Computed values

Q: What does DFT-PBEsol give for a (110)-oriented Co2CuAl3 surface (P4/mmm, #123) (t_film = 8.0 Å)?
A: The γ_surf is 2.0 J/m².

Q: What does r²SCAN+rVV10 give for B27-TiB (remark: doubtful: it includes the strain energy of another functional's geometry)?
A: The enthalpy of formation is -0.9 eV per atom.
Measurements on TiB (Pnma) find a formation enthalpy of -160.25 kJ/mol (298 K).

Q: What does hybrid DFT (HSE06) give for Y6PdBi2 (P-62m, #189)?
A: The density of states N(E) averaged over approximately EF ± 0.2 eV is 1.029 states/eV per atom.

Task: estimate the DFT-PBEsol result for Ge substituting for Ga in Nb2GaC MAX phase (P63/mmc) (1 in 8).
Answer: energy of substitution 0.0 eV

Q: What does TASK give for a (110)-oriented TiPtAu surface (I4mm, #107) (t_film = 4.7 Å)?
A: The work function Φ is 4.2 eV.

Q: What does r²SCAN+rVV10 give for a neutral Sc antisite on the Cu site (ScCu) in ScNi4Cu (F-43m, #216) (periodic cell with 24 atoms)?
A: The density of states N(E) averaged over approximately EF ± 0.4 eV is 0.798 states/eV per atom.

Task: estimate the r²SCAN+D3(BJ)-ATM result for Ca substituting for Cd (CaCd) in CdIn2O4 (I4_1/amd, #141) (1 out of 4).
Answer: energy of substitution -4.0 eV

Task: estimate the DFT (r2SCAN) result for Bi substituting for Te (site 1 of 3) in Ag2SnTe3 (Fdd2) (1 in 12).
Answer: unit cell dimension a 9.149 angstrom, length of lattice vector b 27.55 angstrom, c-axis length 12.78 angstrom, average bond length at the dopant site (4 nearest neighbors) 2.880 angstrom and lattice volume change on a per-atom basis -0.105 %

Task: estimate the r²SCAN+D3(BJ)-ATM result for the (11-20) surface of CdS (R3m) (8.2 Å film).
Answer: calculated band gap 2.2 eV
Experimentally, bulk CdS (hexagonal (greenockite)) has a band gap of 2.42 eV (direct).

Q: What does HISS give for YCuBC (P4/nmm, #129)?
A: The calculated band gap is 0.0 eV.

Task: estimate the TASK result for TeS (P2_12_12_1, #19).
Answer: calculated widest band gap in the vicinity of the Fermi level 1.448 eV and calculated HOMO-LUMO gap 1.448 eV

Task: estimate the mBEEF result for a (010)-oriented Ba2CaUO6 surface (P2_1/c, #14) (t_film = 9.1 Å) (remark: doubtful: it includes the strain energy of another functional's geometry).
Answer: γ_surf 1.0 J/m²